crystal	space group	method	net moment [μB per atom]
Mn2 O3 Zn1	P-3m1	r2SCAN	0.00
Fe2 Mn7 Sb8	P3m1	r2SCAN	1.85
Cl6 Cr1 Cs2 Sn1	I4/mmm	r2SCAN+U	0.00
Ta5Si3C Nowotny phase	-	r2SCAN	0.00